Q: What does LDA give for orthorhombic SnMo3Te8 (space group Pmm2)?
A: The electronic DOS in a window of about ±0.4 eV centered on the Fermi energy is 0.377 states/eV per atom.